Relaxed structures from a DFT study of the reaction N-H* + Mn(iPr-amd)2 → N-Mn(iPr-amd)* + HiPr-amd (first ligand exchange; iPr-amd = N,N'-diisopropylacetamidinato) on β-Si3N4(0001) with 6.0 NH2 and 6.0 NH per nm²

They can include metastable forms and reference structures, such as a clean host or a free molecule. Learned potentials proposed many of the starting structures, and made any amorphous part.

A slab (C8H61MnN71Si45, net moment 5 μB), relaxed in r2SCAN+rVV10 with the first 60 atoms held:
186
Lattice="13.1581 0 0 -6.5791 11.3953 0 0 0 30" pbc="T T F"
H 10.907 0.976 6
H 6.859 1.361 6
H 1.971 1.461 6
H 4.328 4.775 6
H 0.28 5.159 6
H 8.55 5.26 6
H -2.251 8.573 6
H 6.859 8.958 6
H 1.971 9.058 6
H 4.546 1.866 6.36
H -0.657 2.727 6.36
H 9.268 3.005 6.359
H -2.033 5.664 6.36
H 5.922 6.525 6.36
H 2.69 6.803 6.359
H 4.546 9.463 6.36
H -0.657 10.323 6.36
H -3.89 10.602 6.359
N 8.772 0 7.197
Si 10.487 0.212 7.197
Si 7.731 1.378 7.197
Si 1.52 2.207 7.197
N -0.203 2.392 7.197
N 4.609 2.426 7.197
N 8.752 2.779 7.197
N 2.193 3.798 7.197
Si 3.908 4.011 7.197
Si 1.152 5.177 7.197
Si 8.099 6.006 7.197
N -1.97 6.225 7.197
N 6.376 6.19 7.197
N 2.173 6.577 7.197
N -4.386 7.597 7.197
Si -2.672 7.809 7.197
Si 7.731 8.975 7.197
Si 1.52 9.804 7.197
N -0.203 9.989 7.197
N 4.609 10.023 7.197
N -4.406 10.375 7.197
N 4.386 0 8.649
N 10.985 1.02 8.649
N 1.97 1.372 8.649
N 6.782 1.406 8.649
Si 5.059 1.591 8.649
Si -1.152 2.42 8.649
Si 9.251 3.586 8.649
N -2.193 3.798 8.649
N 4.406 4.818 8.649
N 0.203 5.205 8.649
N 8.549 5.171 8.649
Si -1.52 5.39 8.649
Si 5.427 6.218 8.649
Si 2.672 7.384 8.649
N 4.386 7.597 8.649
N -2.173 8.617 8.649
N 1.97 8.969 8.649
N 6.782 9.003 8.649
Si 5.059 9.188 8.649
Si -1.152 10.017 8.649
Si -3.908 11.183 8.649
N 8.776 0.003 10.119
Si 10.497 0.198 10.097
Si 7.74 1.387 10.093
Si 1.507 2.212 10.1
N -0.217 2.399 10.093
N 4.615 2.415 10.093
N 8.756 2.794 10.1
N 2.194 3.8 10.13
Si 3.914 4.002 10.104
Si 1.16 5.19 10.103
Si 8.083 6.004 10.104
N -1.962 6.21 10.097
N 6.36 6.189 10.096
N 2.183 6.589 10.098
N 8.77 7.595 10.129
Si -2.669 7.795 10.1
Si 7.735 8.985 10.103
Si 1.514 9.805 10.106
N -0.215 9.994 10.093
N 4.62 10.007 10.099
N -4.404 10.389 10.094
N 11.003 1.002 11.543
N 6.785 1.408 11.541
Si -1.173 10.012 11.539
N 4.373 0.004 11.643
N 1.951 1.382 11.555
Si 5.065 1.59 11.553
Si -1.159 2.411 11.556
Si 9.236 3.599 11.568
N 4.415 4.8 11.56
N 0.218 5.211 11.558
N 8.532 5.176 11.562
Si -1.501 5.38 11.557
Si 5.418 6.206 11.561
Si 2.666 7.404 11.561
N -2.182 8.606 11.552
N 1.973 8.98 11.552
N 6.796 9.016 11.56
Si 5.074 9.181 11.566
Si -3.922 11.202 11.553
N 10.958 3.794 11.661
N 4.388 7.594 11.657
N -0.151 2.424 12.938
N 4.574 2.452 12.945
N 6.428 6.216 12.942
N -2.004 6.254 12.937
N 2.15 6.551 12.949
N -0.154 10.02 12.898
N -4.414 10.328 12.939
Si 10.489 0.226 12.999
Si 7.733 1.333 12.977
Si 1.543 2.219 13.017
N 8.72 2.729 12.962
Si 3.909 4.031 13.029
Si 1.149 5.17 13.026
Si 8.122 6.012 13.024
Si -2.678 7.818 13.011
Si 7.72 8.96 13.024
N 4.582 10.051 12.956
Si 1.537 9.764 13.05
N 2.21 11.384 13.106
N 2.202 3.806 13.183
N -4.38 7.605 13.183
H 4.132 1.834 13.626
H 9.507 2.636 13.609
H -0.487 3.112 13.613
H -2.418 5.626 13.625
H 6.081 6.885 13.628
H 4.14 9.442 13.647
H -3.679 10.341 13.641
H 2.857 6.579 13.681
H -0.682 10.107 13.755
N 10.88 1.183 14.381
N 2.107 1.384 14.43
N 4.348 4.925 14.438
N 0.146 5.072 14.433
N 8.703 5.194 14.43
N -2.192 8.678 14.447
N 6.732 8.874 14.434
H 5.958 0.828 14.458
N 6.885 1.234 14.526
H 11.853 1.405 14.534
H 1.741 0.456 14.59
H 8.438 4.231 14.571
H 5.327 5.121 14.583
H -0.517 5.818 14.584
N 1.957 9.23 14.595
H 6.041 9.593 14.588
H -1.236 8.543 14.754
H 1.709 8.289 14.872
H 6.743 2.142 14.956
H 10.418 0.934 15.247
H -2.81 8.52 15.231
H 2.054 1.941 15.274
H 3.902 4.614 15.29
H 0.646 4.85 15.283
H 8.673 5.727 15.287
H 7.199 8.612 15.29
Mn 1.572 10.935 15.644
H 5.105 10.83 16.158
H -1.813 10.796 16.283
H 5.217 1.811 16.873
H 11.404 1.905 16.942
H 4.535 9.527 17.201
C 4.982 10.523 17.199
N 9.345 0.134 17.342
C -1.736 10.543 17.345
H -1.383 9.513 17.42
N 0.542 11.332 17.457
H 5.973 10.469 17.657
H -2.735 10.606 17.782
C 10.671 0.12 17.943
C 5.311 1.539 17.928
C 5.81 0.095 18.046
C 11.299 1.517 17.957
C 8.251 0.197 18.104
H 12.29 1.498 18.42
H 4.332 1.66 18.4
H 6.008 2.237 18.395
H 10.675 2.221 18.512
H 4.028 11.167 18.983
H -0.753 11.216 19.111
C 8.3 0.494 19.583
H 9.134 1.147 19.83
H 7.381 0.966 19.921
H 1.845 10.963 20.151

A molecule (C8H18N2), relaxed in r2SCAN+rVV10:
28
C8H18N2
H 2.216 -1.025 0.477
C 1.387 -0.416 -2.263
C 1.003 -1.437 -1.195
C 1.734 -2.757 -1.383
N 1.268 -0.943 0.148
C 0.493 0.024 0.739
C 1.034 0.526 2.058
N -0.594 0.392 0.173
C -1.477 1.333 0.833
C -1.981 2.333 -0.201
C -2.643 0.575 1.467
H 0.862 0.522 -2.088
H 2.465 -0.231 -2.243
H 1.124 -0.781 -3.258
H -0.076 -1.599 -1.245
H 1.423 -3.489 -0.637
H 2.816 -2.616 -1.296
H 1.537 -3.165 -2.375
H 0.307 0.374 2.856
H 1.243 1.595 2.006
H 1.951 0.009 2.336
H -0.967 1.899 1.628
H -2.669 3.052 0.25
H -2.502 1.805 -1.002
H -1.148 2.881 -0.645
H -2.288 -0.127 2.223
H -3.169 0.004 0.699
H -3.35 1.263 1.937
